First-principles data

Within GGA-PBE, TiMo [Cmmm] (-1% biaxial strain in the (001) plane) is found to have a distance from titanium to the furthest atom in its first coordination sphere of 3.172 Å and an out-of-plane strain normal to (001) of 1.128 %.

ordered InP0.5As0.25Sb0.25 [Pmm2] (uniaxial [010] strain of +1.5%) was studied in PET-OMAD-S (machine-learned potential), where its cell volume per atom equals 28.4 Å³/atom.

Within PBE+rVV10L, ordered Sn0.5Ge0.5 [P3m1] is found to have a DOS within ~0.2 eV of EF of 0.117 states/eV per atom.

HfTi2GeO8 [Imm2] (constrained to the HfSn2GeO8 lattice) was studied in HSE06, where its calculated Eg^dir equals 2.712 eV.